{"formula": "*CH3CH2I → *CH2CH2I + *H on Rh(111) predosed with fluorine to 9.9 atoms nm⁻²", "case": "1.01 nm² cell", "xc": "rev-vdW-DF2", "remark": "this method missed its lab check on clean surfaces' barriers; the barrier may be too high, as the path starts above the reactants' lowest state; any barrier to entering the layer is left out", "transition-state energy relative to the gas-phase reactant [eV]": -0.69}
{"formula": "the reaction N2H4* → 2 NH2* on Mo(110) precovered with 2.7 N(CH3)2 per nm²", "case": "1.12 nm² cell", "xc": "RPBE//rev-vdW-DF2", "remark": "any barrier to entering the layer is left out", "transition-state energy relative to the gas-phase reactant [eV]": -0.28}
{"formula": "reaction Cu(hfac)(cod)* → Cu(hfac)* + cod* on Al-terminated θ-CuAl2(001) precovered with 3.8 C2H5 per nm²", "case": "1.83 nm² cell, cod: 1,5-cyclooctadiene, hfac: hexafluoroacetylacetonate", "xc": "optB88-vdW//rev-vdW-DF2", "remark": "the same calculation in rev-vdW-DF2 missed its lab check on clean surfaces' barriers; the surface itself rearranges; the layer rearranges into a higher form than its reference, and a lower one may exist; further bonds break past the saddle", "transition-state energy relative to the gas-phase reactant [eV]": -2.33}
{"formula": "reaction Ti(CH3)2Cp2* → Ti(CH2)(CH3)Cp2* + H* on Si-terminated C54-TiSi2(111) precovered with 17.6 Ti per nm²", "case": "1.82 nm² cell", "xc": "rev-vdW-DF2", "remark": "this method missed its lab check on clean surfaces' barriers; the program warned about an electronic state", "transition-state energy relative to the gas-phase reactant [eV]": -2.58}
{"formula": "CO* → C* + O* over Si-terminated TaSi2(10-12) bearing 15.7 Si adatoms/nm²", "case": "1.53 nm² cell", "xc": "RPBE//rev-vdW-DF2", "remark": "the layer has a lower arrangement that the search missed; the saddle has no imaginary mode on a rigid slab; the surface itself rearranges; the layer is metastable", "transition-state energy relative to the gas-phase reactant [eV]": 0.43, "change in transition-state energy from the clean surface, with both energies relative to the gas [eV]": 0.03}
{"formula": "elementary step WO2Cl2* → WOCl2* + O* on tetragonal WSi2(112) (Si termination) with N(CH3)2 pre-adsorbed at 4.0 per nm²", "case": "1.24 nm² cell", "xc": "rev-vdW-DF2", "remark": "this method missed its lab check on clean surfaces' barriers; the surface itself rearranges; the layer rearranges into a higher form than its reference, and a lower one may exist; any barrier to entering the layer is left out", "transition-state energy relative to the gas-phase reactant [eV]": -0.54}
{"formula": "adsorbed Si3H8 → adsorbed SiH3SiH2SiH2 + adsorbed H on Ni/Si-terminated NiSi(111) bearing 1.9 Me-amd ligands per nm²", "case": "1.54 nm² cell, Me-amd: N,N'-dimethylacetamidinate", "xc": "rev-vdW-DF2", "remark": "this method missed its lab check on clean surfaces' barriers; the layer rearranges into a higher form than its reference, and a lower one may exist; the search may have missed a lower arrangement of the layer; the saddle is mainly another motion than the bond's breaking; a reactant or product has no intact minimum", "transition-state energy relative to the gas-phase reactant [eV]": -0.18}
{"formula": "the reaction NiCp(NO)* → Ni(cyclo[CCHCHCHCH])(NO)* + H* on Si-terminated NiSi2(111) precovered with 7.8 H per nm²", "case": "1.15 nm² cell", "xc": "RPBE//rev-vdW-DF2", "remark": "the surface itself rearranges; the layer rearranges into a higher form than its reference, and a lower one may exist", "transition-state energy relative to the gas-phase reactant [eV]": 2.63}